Simulation summary

Within r2SCAN meta-GGA, Yb₂O₂Se (space group P-3m1) is found to have an absorptive part of the interband relative permittivity at 0.5 eV of 12, an absorptive part of the interband relative permittivity at 0.75 eV of 3.1, an absorptive part of the interband relative permittivity at 1 eV of 3.3, an absorptive part of the interband relative permittivity at 1.25 eV of 2.3, an absorptive part of the interband relative permittivity at 1.5 eV of 1.2 and an absorptive part of the interband relative permittivity at 2 eV of 1.1.